Calculated properties

## the reaction Cu(CF3C(O)CC(CF3)O)(cod)* → Cu(cod)* + CF3C(O)CC(CF3)O* on Al/Cu-terminated η2-CuAl(001) (axes b < c < a), cod: 1,5-cyclooctadiene
rev-vdW-DF2 results
Cu-O distance in the transition state (breaking bond): 2.30 Å
magnitude of the transition state's imaginary frequency (rigid slab): 17 cm-1
net Bader charge on the adsorbate in the transition state: -1.57 e
zero-point correction to the forward barrier: -0.01 eV